Simulation summary

According to r2SCAN meta-GGA, LiIn2F6 (lithium indium fluoride) (No. 150) has a calculated band gap of 0.00 eV.

At the EAM (force field) level, intermetallic AgCu3 (No. 129) shows a volume of 13.6 Å³ per atom.

At the r2SCAN meta-GGA level, intermetallic Zr6GaAl (No. 187) shows a lattice constant a of 6.173 Å, a lattice constant c of 5.054 Å, a density of 6.411 g/cm³ and a mean distance to the nearest neighbour of 3.004 Å.

At the r2SCAN meta-GGA level, kesterite Cu2CdGeSe4 shows a volume of 23.2 Å³ per atom.